First-principles data

We ran binary-encounter-Bethe (BEB) theory on G0W0 levels//ωB97X-D3(BJ) on gaseous YCl3(PH3) (name: trichloro(phosphine)yttrium) (remark: not checked against measurements) and found that its total electron-impact ionization cross section at 100 eV is 18.6 Å², its total electron-impact ionization cross section at 200 eV is 14.2 Å², its total electron-impact ionization cross section at 500 eV is 8.03 Å² and its total electron-impact ionization cross section at 1000 eV is 4.79 Å².
When Mg on a Ni site at the Σ9 (221)[1-10] symmetric tilt grain boundary of CsCl-structured NiAl (0.74 nm² per solute atom) is calculated with DFT-r2SCAN (remark: not checked against measurements; the cut leaves faces that lie above the crystal's plain ones), the Rice-Wang change in the work of separation per solute atom (negative if embrittling) (solute at its most stable site on either fracture surface) is -1.94 eV, the change in the work of separation per area (solute at its most stable site on either fracture surface) is -0.42 J/m² and the free-surface segregation energy from a substitutional site in bulk NiAl (negative if bound) (solute at its most stable site on either fracture surface) is -2.57 eV.
We ran LAK on r2SCAN geometries on an O atom (bonded to 3 Ga; to 2 Ga and 1 Zn without the defect; 2.49 Å from the defect) at an O vacancy holding one H (charge +1; as H on metal; the missing O was bonded to 3 Ga; nearest metals Ga at 1.7 Å, Ga at 2.7 Å, Ga at 2.8 Å, Ga at 3.1 Å and Ga at 3.4 Å) in amorphous Ga-Zn oxide (Ga:Zn = 5:1) (remark: such values missed their lab check; a learned potential made the glass) and found that its quadrupole coupling C_Q of ¹⁷O is 4.32 MHz.
We ran DD-RSH-CAM on Pd on Ba's site in tetragonal BaTiO3 (P4mm) (remark: the perfect host is probably unstable at 0 K) and found that its highest stable charge is 2 e and its lowest stable charge is -2 e.
When an additional lanthanum atom in the amorphous NbN matrix (inserted into the largest voids, then relaxed, average over sites) is calculated with PBEsol on r2SCAN geometries (remark: not checked against measurements; a learned potential made the glass; an estimate, as the glass settled further at some sites), the solution energy (against bulk La) is -0.62 eV.
When the gas-phase dissociation Zr(GeH3)(NMe2)3⁻ → Zr(GeH3)(NMe2)2 + NMe2⁻ is calculated with ωB97M-V//ωB97X-D3(BJ) (remark: not checked against measurements), the dissociation energy at 0 K is 3.78 eV.
We ran DFT-HSE06 on Be on Al's site in wurtzite AlN (P63mc) (charge 0, spin 1/2, about C3v symmetry, nucleus: N with 3 Al at 1.88 to 1.89 Å, with the most spin) and found that its isotropic ¹⁴N hyperfine coupling a is 22.6 MHz, its axial ¹⁴N hyperfine coupling b (A∥ = a + 2b) is 35.4 MHz, its quadrupole coupling eQVzz/h of ¹⁴N is 5.68 MHz, its field-gradient asymmetry η is 0.00, its net spin on the atom (in its Voronoi cell) is 0.766 electrons and its net s spin on the atom (in its PAW sphere) is 0.018 electrons.
When the ligand transfer F* + Al(CH3)3 → CH3* + AlF(CH3)2, which hands CH3 to the added Zn atom (originally bonded to 5 F) on ZnF2(110) with one added ZnF2 unit (1.65 nm² cell) is calculated with rev-vdW-DF2//r2SCAN+rVV10 (remark: not checked against measurements), the adsorption energy before reaction (negative if bound) is -1.98 eV.
We ran transition-state theory on r2SCAN on r2SCAN+rVV10 geometries on one He atom in amorphous-phase Hf2Si2O5N2 (remark: not checked against measurements; a learned potential made the glass; uncertain by an order of magnitude or more; a real film may be far more permeable) and found that its log10 of the permeability in mol/(m s Pa) (dilute gas, 25 °C, median over 5 cells) is -29.2, its log10 of the permeability in mol/(m s Pa) (dilute gas, 200 °C, median over 5 cells) is -23.4, its log10 of the permeability in mol/(m s Pa) (dilute gas, 400 °C, median over 5 cells) is -20.4 and its log10 of the permeability in mol/(m s Pa) (dilute gas, 900 °C, median over 5 cells) is -17.4.
When crystalline Si3Ge (P-4m2) with 1.9×10²⁰ cm⁻³ of Al impurities at 0.521% Si-site occupancy (ordered alloy, periodic neutral dopants, site beside 2 Si and 2 Ge, undoped r2SCAN lattice, site symmetry mm2, no SOC) is calculated with DFT-r2SCAN (remark: the same calculation in HSE06 missed its lab check; another form is close in energy, and other methods may prefer it), the optical effective mass of the holes is 0.322 m_e and the unscreened plasma energy is 0.898 eV.
We ran PBEsol ΔSCF on r2SCAN+rVV10 geometries on an F atom (bonded to Ta, and to 2 Mo of the surface) of intact adsorbed TaF5 on pristine Mo(110) (at a coverage of 0.89/nm²) (remark: not checked against measurements; partly dissociated, with a bond stretched by over 18%) and found that its core-level F 1s binding-energy shift (relative to F bonded to Ta in gaseous TaF5, a mean over 5 such atoms, after adding the adsorbate-free surface's work function) is -3.82 eV.
When a freestanding ZrO2 membrane with (010) faces and 6 cation layers, derived from the polar oIII polymorph (Pca2_1) (Gd-doped in the second cation plane, 2 Zr replaced and 1 O removed per 2×1 cell of 54 Å², no adsorbates, polar axis c) is calculated with LDA on r2SCAN+rVV10 geometries (remark: not checked against measurements; the doped film is only metastable), the solution energy (taking up bixbyite Gd2O3 and giving off monoclinic ZrO2) is -0.053 eV per Gd and the change on doping in the vacuum-level step (face near the dopants minus far face) is 0.26 eV.
We ran DD-RSH-CAM on the Ta_i defect in B-niobium(V) oxide (C2/c) (remark: not converged with the cell's size; a lower state may be missing; spin-orbit coupling matters here, and is left out; less sure for a partly filled d or f shell; a charge may not be stable; the guest may have taken a host atom's site; this method missed its lab check) and found that its transition level below conduction band (+2/+1) is 0.67 eV.
We ran optB88-vdW//rev-vdW-DF2 on CH2CH(CH2)NC(CH2)NC(CH2)CH2* → CH2C(CH2)NC(CH2)N* + CH2CHCH2* on the Ni/Si-terminated NiSi(010) surface (b < a < c) (remark: the same calculation in rev-vdW-DF2 missed its lab check) and found that its activation barrier from the adsorbed reactant is 0.92 eV.
We ran DFT-PBEsol on Zn-substituted perovskite BaTiO3 (1 Zn on Ba sites per 8 formula units) (equilibrium P4mm lattice, pseudocubic axes a, b, c from shortest to longest) (remark: not checked against measurements; includes local shifts around the defects) and found that its mean polar displacement of Ti along a is 0.000 Å, its mean polar displacement of Ti along b is 0.000 Å and its mean polar displacement of Ti along c is 0.231 Å.
When the Cu_i defect in cubic Al4AsSb3 (P-43m) (ordered alloy, under the most favorable growth conditions for the defect, Δμ_Cu = -0.11 eV relative to the elemental phase) is calculated with r2SCAN+rVV10 with HSE06 band edges (remark: a lower state may be missing; not checked against measurements), the formation energy with Fermi level at valence band top (charge +1) is 0.56 eV, the formation energy with Fermi level at valence band top (charge 0) is 1.86 eV, the formation energy with Fermi level at valence band top (charge -1) is 3.42 eV and the formation energy with Fermi level in mid gap is 1.27 eV.